{"formula": "V4CAs2N", "sg": "P-3m1", "xc": "r2SCAN", "ρλ product along the least favorable axis [×10⁻¹⁶ Ω m²]": 15.1}
{"formula": "tetragonal PtMg₂LaGe", "sg": "I4mm", "xc": "r2SCAN", "ρλ product along the least favorable axis [×10⁻¹⁶ Ω m²]": 18.0}
{"formula": "tetragonal Sn₂Pd₉Mn", "sg": "P4/mmm", "xc": "r2SCAN", "ρλ product along the least favorable axis [×10⁻¹⁶ Ω m²]": 17.2, "degree of spin polarization of the current [%]": 17}
{"formula": "orthorhombic SnAgSr", "sg": "Pnma", "xc": "r2SCAN", "ρλ product along the least favorable axis [×10⁻¹⁶ Ω m²]": 34.7}
{"formula": "PtAg4Au3", "sg": "C2/m", "xc": "r2SCAN", "ρλ product along the least favorable axis [×10⁻¹⁶ Ω m²]": 12.5}
{"formula": "rhombohedral Sn₂Ga₃", "sg": "R3̄m", "xc": "r2SCAN", "ρλ product along the least favorable axis [×10⁻¹⁶ Ω m²]": 7.57}
{"formula": "tetragonal ordered Sr₄As₀.₅P₂.₅", "sg": "I4̄", "xc": "r²SCAN+rVV10", "ρλ product along the least favorable axis [×10⁻¹⁶ Ω m²]": 34.5}
{"formula": "orthorhombic AlGa₄In₂", "sg": "Cmmm", "xc": "r2SCAN", "ρλ product along the least favorable axis [×10⁻¹⁶ Ω m²]": 9.16}